Simulation summary

Formula & Space group & Case & Functional & Remark & Result \\
\hline
Sr2Pd2Ag & P4/mbm & (1 0 0) surface, 14.8 Å film & r2SCAN & - & E_surf 0.76 J m⁻² \\
Zr2TaMoC4 & P1 & neutral Ta-on-Mo antisite, 32-atom cell & r2SCAN & - & density of states within about 0.4 eV of the Fermi energy 0.320 states/eV per atom \\
TaRh2 & Cmmm & (0 1 0) surface, 17.9 Å film & MVS & - & density of states within about 0.2 eV of the Fermi energy 0.508 states/eV per atom \\
Ba2SiS4 & P21/m & neutral Ba vacancy (VBa) (8-fold site), 28-atom cell & AM05 & doubtful: the moment doesn't fit the electron count, so bands are partly filled on this k-mesh & total spin magnetic moment of the cell 1.332 μB; largest local magnetic moment (spin contribution) 0.171 μB \\
LaRhNiGa2 & P4/nmm & (1 0 0) surface, 4.3 Å film & HSE06 & doubtful & density of states within about 0.2 eV of the Fermi energy 0.322 states/eV per atom \\
Ba2InGa3O8 & R-3m & - & MACE-MPA-0 (machine-learned potential) & doubtful: the cell and its end members may not have kept one structure & excess enthalpy over a mechanical mixture of Fd-3m BaIn2O4 and Fd-3m BaGa2O4 2.745 meV atom⁻¹ \\
Fe3Pt2Ni & C2/m & - & r2SCAN & - & magnetic moment 1.75 μ_B/atom \\
HfZrAg & P4/nmm & (1 0 0) surface, 4.6 Å film & HSE12 & doubtful: it includes the strain energy of another functional's geometry & E_surf 1.74 J m⁻² \\
Hf2CBi & P63/mmc & (11-20) surface, 6.8 Å film & AM05 & doubtful & density of states within about 0.2 eV of the Fermi energy 0.573 states/eV per atom \\
Pb3SnSe4 & P-1 & neutral Sn on the Se site (SnSe) (next to 5 Pb and 1 Sn), 32-atom cell, from the pure elements & r2SCAN+rVV10 & doubtful: it includes the strain energy of another functional's geometry & E_f 2.50 eV \\
La4SbSe3 & I4/mmm & Bi incorporated on the Sb sublattice (BiSb), 1 in 5 & HSE06 & - & density of states within about 0.4 eV of the Fermi energy 0.441 states/eV per atom \\
Rh2ZnGe & Fm-3m & - & LDA & - & density of states within about 0.4 eV of the Fermi energy 0.491 states/eV per atom \\
LaCo2Zn5 & - & film, in (010) orientation,, about 7 Å thick (on the ordered crystal's own axes), with Cd for the outermost Zn & WC & - & density of states within about 0.2 eV of the Fermi energy 0.626 states/eV per atom \\
PtCu3 & I4/mmm & - & r2SCAN & - & density of states within about 0.2 eV of the Fermi energy 0.312 states/eV per atom; mean Fermi speed 7.817 10⁵ m/s \\
PdSnSe2 & R-3m & (11-20) surface, 5.9 Å film & SCAN+rVV10 & - & density of states within about 0.2 eV of the Fermi energy 0.580 states/eV per atom \\
CaFeRuSiP & Imm2 & - & PET-OMat-S (machine-learned potential) & - & cell volume per atom 15.7 Å3/atom \\
Sc3SiSe & P21/m & - & mBEEF & doubtful: it includes the strain energy of another functional's geometry & ΔH_f -0.99 eV/atom \\
PdTaF6 & C2/m & - & vdW-DF3-opt2 & doubtful: the average over energy may be far from the value at the Fermi level itself, and can even change the other way & density of states within about 0.2 eV of the Fermi energy 0.711 states/eV per atom \\
PtAg2 & P-3m1 & (10-11) surface, 9.2 Å film & HSE06 & doubtful: it includes the strain energy of another functional's geometry & E_surf 1.28 J m⁻² \\
Hf4CN3 & P4/mmm & (1 1 0) surface, 11.3 Å film & MS0 & - & vacuum work function 2.27 eV \\
SrRuAgP & P4/nmm & (100) surface, 6.0 Å film & PBEsol & - & E_surf 1.25 J m⁻² \\
RbK3In4Sb4H4 & R3m & - & HSE06 & - & calculated bandgap 1.44 eV \\
Sc2S & P63/mmc & (10-10) surface, 8.9 Å film & HSE06 & doubtful: it includes the strain energy of another functional's geometry & E_surf 1.26 J m⁻² \\
MoAs2 & Cmc21 & (1 1 0) surface, 9.3 Å film & WC & - & vacuum work function 4.87 eV \\
Ta8B3P & P422 & - & PET-MAD-S 1.6 (machine-learned potential) & - & ΔH_f -0.65 eV/atom \\
Sc5Ga2Si & Fmmm & Nb incorporated on the Sc sublattice (NbSc) (11-fold site), 1 in 20 & r2SCAN & - & substitution energy E_sub 0.84 eV \\
HfPt4S4Se6 & Cm & sheet, 2 layers & r2SCAN+D3(BJ)-ATM+SOC & doubtful & ionization potential (IP) 5.44 eV \\
BaAg2Ge2 & I4/mmm & (1 0 0) surface, 6.8 Å film & HSE06 & - & vacuum work function 3.65 eV \\
Hf6MnAs2 & P-62m & - & HSE06 & - & density of states within about 0.4 eV of the Fermi energy 0.434 states/eV per atom; spin polarization P close to the Fermi level 17.71 %; largest local magnetic moment (spin contribution) 3.542 μB \\
Ti2SiAsTe2 & - & neutral Te vacancy (VTe) in a sheet, 24-atom cell & r2SCAN+rVV10 & - & density of states within about 0.4 eV of the Fermi energy 0.455 states/eV per atom \\
BaPt4In & F-43m & neutral Pt vacancy (VPt), 24-atom cell, from the pure elements & LDA & doubtful: it includes the strain energy of another functional's geometry & E_f 1.58 eV \\
Rb2KTlI4 & P2/m & neutral I vacancy (VI) (next to 1 K, 3 Rb and 2 Tl), 32-atom cell, from the pure elements & r2SCAN+D3(BJ) & doubtful: it includes the strain energy of another functional's geometry & E_f 3.75 eV \\